Formula  Case  Method  Remark  Result
the reaction HCOOH* → CHOH* + O* on Ru(0001) precovered with 1.9 chd per nm²  1.59 nm² cell, chd: 1,3-cyclohexadiene  RPBE//rev-vdW-DF2  an adsorbed state may be short-lived  E$_a$ of the reverse step, with the products adsorbed apart as the reference 1.21 eV
Langmuir–Hinshelwood step SiH$_4$* + Cl* → SiH$_3$* + HCl* on the (211) surface of Rh precovered with 5.6 Cl per nm²  lateral cell area: 1.07 nm²  optB88-vdW//rev-vdW-DF2  the same calculation in rev-vdW-DF2 missed its lab check on clean surfaces' barriers; an adsorbed state may be short-lived; only an estimate, as no saddle converged  E$_a$ of the reverse step, with the products adsorbed apart as the reference 1.88 eV
reaction H2* → 2 H* on Si-terminated Mo3Si(110) precovered with 17.7 H per nm²  lateral cell area: 1.35 nm²  rev-vdW-DF2  this method missed its lab check on clean surfaces' barriers; the layer rearranges into a higher form than its reference, and a lower one may exist; an adsorbed state may be short-lived; the search may have missed a lower arrangement of the layer  E$_a$ of the reverse step, with the products adsorbed apart as the reference 0.34 eV
dissociation of adsorbed SiH$_3$Cl into SiH$_3$* and Cl* on the Ru/Si-terminated (110) surface of CsCl-type RuSi at an extra Si precoverage of 14.4 nm⁻²  lateral cell area: 0.97 nm²  r2SCAN+rVV10//rev-vdW-DF2  the same calculation in rev-vdW-DF2 missed its lab check on clean surfaces' barriers; the surface itself rearranges  E$_a$ of the reverse step, with the products adsorbed apart as the reference 1.43 eV
the reaction CH3CH2OH* → CH2CH2OH* + H* on Mo(110) precovered with 1.7 PhEt per nm²  1.75 nm² cell, PhEt: ethylbenzene  RPBE//rev-vdW-DF2  the search may have missed a lower arrangement of the layer  E$_a$ of the reverse step, with the products adsorbed apart as the reference 1.08 eV
reaction Si3H8* → SiH3SiH2SiH2* + H* on Si-terminated MnP-type RhSi(011) (axes b < a < c) precovered with 4.4 CH2CHCH2 per nm²  lateral cell area: 1.58 nm²  rev-vdW-DF2  this method missed its lab check on clean surfaces' barriers; a bond is so stretched that an adsorbate may be little more than its pieces; the layer rearranges into a higher form than its reference, and a lower one may exist  E$_a$ of the reverse step, with the products adsorbed apart as the reference 2.94 eV
Rh(C$_2$H$_4$)$_2$* → Rh(C$_2$H$_4$)* + C$_2$H$_4$* on Al(CH$_3$)-precovered (4.0 nm⁻²) Al/Rh-terminated RhAl(110)  lateral cell area: 1.01 nm²  optB88-vdW//rev-vdW-DF2  the same calculation in rev-vdW-DF2 missed its lab check on clean surfaces' barriers; the layer rearranges into a lower form than its reference  E$_a$ of the reverse step, with the products adsorbed apart as the reference 1.58 eV
reaction Al(CH3)3* → Al(CH3)2* + CH3* on Al-terminated RuAl(100) precovered with 1.9 dmbd per nm²  1.61 nm² cell, dmbd: 2,3-dimethylbutadiene  r2SCAN+rVV10//rev-vdW-DF2  the same calculation in rev-vdW-DF2 missed its lab check on clean surfaces' barriers; the program warned about an electronic state  E$_a$ of the reverse step, with the products adsorbed apart as the reference 1.39 eV
SiHCl$_3$* dissociation to SiHCl$_2$* + Cl* on the (112) face of Si-terminated tetragonal WSi$_2$ carrying 4.8 CH$_3$ per nm²  lateral cell area: 1.24 nm²  rev-vdW-DF2  this method missed its lab check on clean surfaces' barriers; the surface itself rearranges; the layer rearranges into a higher form than its reference, and a lower one may exist; the barrier may be too high, as the path starts above the reactants' lowest state  E$_a$ of the reverse step, with the products adsorbed apart as the reference 1.35 eV
reaction H2* + I* → HI* + H* on Al-terminated Al3Ti(110) precovered with 6.4 I per nm²  lateral cell area: 1.4 nm²  RPBE//rev-vdW-DF2  the layer has a lower arrangement that the search missed; the surface itself rearranges; a reactant or product has no intact minimum  E$_a$ of the reverse step, with the products adsorbed apart as the reference 1.23 eV
surface step SiH$_3$CH$_3$* → SiH$_2$CH$_3$* + H* on the Ni termination of δ-Ni$_2$Si(100) (cell axes b < a < c) covered beforehand with 2.9 PF$_3$ per nm²  lateral cell area: 1.05 nm²  rev-vdW-DF2  this method missed its lab check on clean surfaces' barriers; the layer rearranges into a higher form than its reference, and a lower one may exist  E$_a$ of the reverse step, with the products adsorbed apart as the reference 0.71 eV; E$_a$,app (from the gas-phase reactant) -1.37 eV; difference in gas-referenced transition-state energy between the covered and clean surfaces (covered − clean) 0.24 eV
the reaction CO* → C* + O* on Co/Si-terminated CoSi(100) precovered with 3.4 CO per nm²  1.17 nm² cell  rev-vdW-DF2  this method missed its lab check on clean surfaces' barriers; the surface itself rearranges  E$_a$ of the reverse step, with the products adsorbed apart as the reference 1.27 eV
AlH(CH$_3$)$_2$* → AlH(CH$_3$)* + CH$_3$* on Al$_3$Ta(110) with Al termination and a CH$_3$O precoverage of 8.6 per nm²  lateral cell area: 1.4 nm²  r2SCAN+rVV10//rev-vdW-DF2  the same calculation in rev-vdW-DF2 missed its lab check on clean surfaces' barriers; the surface itself rearranges; the layer rearranges into a lower form than its reference; an adsorbed state may be short-lived; the layer rearranges into a higher form than its reference, and a lower one may exist; the layer has a lower arrangement that the search missed; only an estimate, as no saddle converged  E$_a$ of the reverse step, with the products adsorbed apart as the reference 1.00 eV
Si$_3$H$_8$* → SiH$_3$SiHSiH$_3$* + H* over Ni/Si-terminated NiSi(111) carrying 1.9 dmap/nm²  1.54 nm² cell, dmap: 1-dimethylamino-2-propoxide  optB88-vdW//rev-vdW-DF2  the same calculation in rev-vdW-DF2 missed its lab check on clean surfaces' barriers; the layer rearranges into a lower form than its reference; the layer has a lower arrangement that the search missed  E$_a$ of the reverse step, with the products adsorbed apart as the reference 1.08 eV
SiH$_3$Cl* → SiH$_3$* + Cl* step on PtSi(011) with Si termination, axes b < a < c, and 17.7 Pt per nm² preadsorbed  lateral cell area: 1.58 nm²  rev-vdW-DF2  this method missed its lab check on clean surfaces' barriers; a bond is so stretched that an adsorbate may be little more than its pieces; the path may rise further; only an estimate, as no saddle converged; further bonds break past the saddle; the top lies below the separated reactants or products  E$_a$ of the reverse step, with the products adsorbed apart as the reference 1.17 eV
the reaction SiH3CH3* → CH3* + SiH3* on Si-terminated tetragonal MoSi2(112) precovered with 6.5 CH3 per nm²  1.24 nm² cell  r2SCAN+rVV10//rev-vdW-DF2  the same calculation in rev-vdW-DF2 missed its lab check on clean surfaces' barriers; the surface itself rearranges; the layer rearranges into a higher form than its reference, and a lower one may exist; the layer has a lower arrangement that the search missed; the barrier may be far too high, as the path may not begin at the reactant's lowest pose; counts from the reactant's rearranged layer; the top may be too high, as its layer is in a higher form than the reactant's; may include a further rebuilding of the surface  E$_a$ of the reverse step, with the products adsorbed apart as the reference 2.33 eV